First-principles data

formula; space group; system; method; remark; result
rubidium sodium molybdenum fluoride Rb₂NaMoF₆; Fm3̄m, #225; (100) face, terminated by half a layer of Rb, with F beneath, from the bulk band edges; HSE06; -; ionisation energy 3.9 eV
dysprosium aluminum chloride DyAl₃Cl₁₂; P3₁12, #151; zirconium dopant on a dysprosium site; r2SCAN+rVV10 with HSE06 band edges; 4f levels left out; "(+1/0) CTL above the VBM 2.56 eV; (+1/0) CTL below the CBM 3.15 eV; (0/-1) CTL above the VBM 4.86 eV; (0/-1) CTL below the CBM 0.84 eV"
Sr₃P₆O₆N₈; P3̄, #147; manganese dopant on a strontium site, Wyckoff 2d, x = 1/3, y = 2/3, z = 0.12; r2SCAN with HSE06 band edges; further charges may be stable; "(0/-2) CTL above the VBM 4.57 eV; (0/-2) CTL below the CBM 1.44 eV; (-2/-3) CTL above the VBM 5.03 eV; (-2/-3) CTL below the CBM 0.98 eV"
intermetallic Ba₁₂RhPd₅; C2/m, #12; (001) face, terminated by 3 Ba, with RhPd₂ beneath; r2SCAN+rVV10; -; work function φ 2.3 eV
Ba₃P₃N₇; P2/c, #13; (001) face, Ba-terminated, with PN beneath; r²SCAN; -; out-of-plane displacement of outer barium atoms (positive away from the slab centre) -0.12 Å
lithium manganese oxide; C2/m, #12; (110) face, terminated by half a layer of Mn, with Li beneath, from the bulk band edges; HSE06; -; ionisation energy 4.7 eV
α-iron tetraphosphide; P2₁/c, #14; (001) face, terminated by half a layer of P, with P, 2 P and Fe beneath, from the bulk band edges; r²SCAN; -; CBM depth below vacuum 4.3 eV
lithium orthogermanate; Cmcm, #63; carbon dopant on an oxygen site, 8g site at (0.2, 0.54, 0.25); HSE06; -; "(+2/+1) CTL above the VBM 2.46 eV; (+2/+1) CTL below the CBM 3.73 eV; (+1/0) CTL above the VBM 2.62 eV; (+1/0) CTL below the CBM 3.58 eV; (0/-1) CTL above the VBM 4.16 eV; (0/-1) CTL below the CBM 2.03 eV"
Ca₃AsCl₃; Pm3̄m, #221; -; r2SCAN+rVV10; -; theoretical electronic band gap 2.1 eV
TaFe2; P63/mmc; (0001) surface, ending in Ta over Fe; r²SCAN; -; work function φ 4.3 eV
sinoite (disilicon dinitride oxide); -; complex formed by an aluminum dopant on a silicon site and a nitrogen vacancy; HSE06; "Al_Si–v_N(+2) can rearrange into a lower defect; Al_Si–v_N can rearrange into a lower defect"; net magnetic moment of the defect with charge +2 0 μ_B
monoclinic HfO2; P21/c; Si on Hf's site next to interstitial Li; HSE06; shallow levels aren't counted; "most positive stable net charge 1 e; minimum stable defect charge q -1 e"
potassium chromium sulfide KCr₅S₈; C2/m, #12; (911̄) face, terminated by CrS₃ (out of KCr₅S₈), with KCr₄S₅ (out of KCr₅S₈) and KCr₅S₈ beneath; r²SCAN; -; out-of-plane displacement of outer chromium atoms (positive away from the slab centre) -0.31 Å
gallium aluminum oxide GaAlO₃; R32, #155; migration of the aluminum vacancy, ion charge: 3, path: the easiest; HSE06 on a learned potential's paths; -; migration energy for hops restricted to the diffusing species' own sites 1.52 eV
Cu₂MgSiSe₂S₂; Fmm2, #42; hydrogen interstitial defect, in the growth limit that most favours this defect; r2SCAN with HSE06 band edges; -; "formation energy (charge +1, Fermi level at VBM) 0.93 eV; formation energy (charge -1, Fermi level at VBM) 2.95 eV"
bixbyite indium oxide; Ia3̄, #206; complex formed by a hafnium dopant on an indium site and a molybdenum dopant on an indium site; HSE06; "Hf_In–Mo_In(+4) may not be converged; shallow levels aren't counted"; most positive stable net charge 4 e
intermetallic La₂Rh₂Ga; Cmce, #64; (110) face, Ga-terminated, with LaRh beneath; r²SCAN; -; work function φ 3.3 eV
NH₄Zn₄(NH₃)(PO₄)₃; P1̄, #2; (011̄) face, terminated by H (out of H₂O), with O, HO (out of H₂O) and N beneath, from the bulk band edges; r²SCAN; -; CBM depth below vacuum 2.3 eV
Ca3Ga2P4; C2/c; interstitial H; r2SCAN with HSE06 band edges; -; "(+1/-1) CTL above the VBM 0.48 eV; (+1/-1) CTL below the CBM 1.21 eV"
germanium; -; complex formed by a monovacancy and a fluorine interstitial defect; HSE06; -; "net magnetic moment of the defect with charge +1 0 μ_B; net magnetic moment of the defect with charge 0 1 μ_B; net magnetic moment of the defect with charge -2 1 μ_B; net magnetic moment of the defect with charge -3 0 μ_B"
Ba2P7Br; P21/m; (001) surface, ending in P over P and Ba, from the bulk band edges; r2SCAN+rVV10; -; CBM depth below vacuum 2.9 eV
Ba3Ag4Bi4; Immm; (001) surface, ending in half a plane of BaBi2 over Ba; r2SCAN+rVV10; -; γ_surf 0.8 J m-2
intermetallic CaRu₄Sn₆; I4̄2m, #121; neutral tin vacancy, 8i site at (0.18, 0.18, 0.71), Sn-rich conditions; r²SCAN; -; E_form 2.9 eV
diamond cubic Si; Fd-3m; Bi on Si's site next to interstitial Ni; HSE06; -; "net magnetic moment of the defect with charge +1 0 μ_B; net magnetic moment of the defect with charge 0 1 μ_B"